Calculated properties

LDA run on LiGeBiTe3(11-20) [P3m1, #156], 4.3 Å slab finished: conduction band minimum below the vacuum level = 3.75 eV
MACE-MPA-0 (machine-learned potential) run on Ag3Al4 [R-3m, #166] finished: shear modulus (VRH average) = 26.83 GPa, modulus of elasticity (Hill average) = 72.77 GPa, elastic constant C11 = 106.8 GPa, elastic constant C12 = 67.41 GPa, elastic constant C13 = 64.59 GPa, elastic constant C33 = 163.7 GPa
PET-OMAD-S (machine-learned potential) run on AuAl(010) [Pnma, #62], 5.3 Å slab finished: surface energy σ = 1.21 J m-2
PET-OMat-S (machine-learned potential) run on KAsS3 [P2_1, #4], neutral missing arsenic atom (V_As), 30-atom supercell, elemental reference states finished: formation energy E_f = 1.65 eV
r2SCAN run on Li2FeSiO4 [Pmn2_1, #31], chromium replacing iron (Cr_Fe), 1 of 4 replaced finished: computed largest energy gap near the Fermi level = 1.073 eV, computed occupied-unoccupied gap = 1.073 eV
BEEF-vdW run on CuSbS3 [C2/m, #12] finished: volume per atom = 27.0 A^3/atom
MN12-SX run on Ga2Al2P3As [P1, #1], neutral phosphorus-on-arsenic antisite (P_As) (next to 2 Al and 2 Ga), supercell size: 32 atoms finished: computed largest energy gap near the Fermi level = 2.103 eV, computed occupied-unoccupied gap = 2.103 eV
PBEsol run on Ti4InSiC2 [P-6m2], Ge substituting for C, 1 in 8 finished: electronic density of states near the Fermi level (within about 0.4 eV) = 0.421 states/eV per atom
r2SCAN run on LaYO3 [P-6m2, #187], neutral missing lanthanum atom (V_La), 45-atom supercell, elemental reference states finished: formation energy E_f = 11.14 eV
PBEsol+D3(BJ) run on AgPb2ClBr4 [C2/m, #12] (remark: doubtful) finished: average high-frequency dielectric constant = 6.593, mean long-wavelength refractive index = 2.568
r2SCAN run on ScHfTi6 [Amm2, #38] finished: density = 5.671 g/cm3, ⟨dNN⟩ = 2.917 Å, a-axis length = 4.722 Å, lattice parameter b = 6.051 Å, c-axis lattice parameter = 10.47 Å, average distance between Ti and its 12 nearest neighbours = 2.977 Å
HSE06 run on Ta2NbCN2 [P3m1, #156], molybdenum replacing niobium (Mo_Nb), 1 of 4 replaced finished: energy of substitution = 0.43 eV
PBEsol run on Mg5GaSn [P4/mmm], neutral Mg vacancy (14-fold site), 28-atom cell, from the pure elements finished: formation energy E_f = 0.12 eV
HISS run on Mg3Pt12Ag [P4/mmm, #123], neutral nitrogen interstitial defect (N_i), supercell size: 32 atoms finished: electronic density of states near the Fermi level (within about 0.4 eV) = 0.540 states/eV per atom
HSE06 run on Mg2Rh2Al [P4/mbm, #127], neutral missing magnesium atom (V_Mg), supercell size: 40 atoms finished: electronic density of states near the Fermi level (within about 0.4 eV) = 0.154 states/eV per atom
HSE06 run on BaPdCl4 [Pbcn], Ag substituting for Pd, 1 in 4 finished: a-axis length = 7.034 Å, lattice parameter b = 12.75 Å, c-axis lattice parameter = 7.577 Å, mean dopant-site bond length (CN = 4) = 2.431 Å, relative change in volume per atom = 0.763 %